First-principles data

Q: What does DFT-r2SCAN give for Au$_{2}$YZn$_{6}$ [P4/mmm]?
A: The V$_{zz}$ at the Au nucleus is -16.4 ×10²¹ V/m², the asymmetry parameter η of the Au EFG tensor is 0.00, the magnitude of the Au quadrupole coupling constant is 216 MHz and the highest NQR transition frequency for Au is 108 MHz.